Calculated properties

* Ar4CsKTe (P-6m2): r2SCAN meta-GGA calculated electronic band gap 2.15 eV
* Zr5SiSb3 (P63/mcm): r²SCAN+rVV10 calculated electronic band gap 0.00 eV
* LiCr(BF4)F2 (P-1): r²SCAN+U calculated electronic band gap 2.90 eV
* K2Mg2Si2O7 (P-31m): r2SCAN meta-GGA calculated electronic band gap 6.06 eV
* LiAu2Cl3 (C2221): HSE06 hybrid DFT calculated electronic band gap 3.36 eV
* Rb2AuInI6 (C2/m): an optimally tuned hybrid with spin-orbit coupling calculated electronic band gap 2.18 eV
* Ca3Ac2Ta2N6 (I4/mmm): r2SCAN meta-GGA calculated electronic band gap 0.00 eV
* PHI2 (P-1): HSE06 hybrid DFT calculated electronic band gap 2.58 eV